Computed values

Within r²SCAN, CoPd3Ge2Si2 (space group Pm) (at 6 GPa) is found to have an average volume per atom of 14.1 Å³/atom.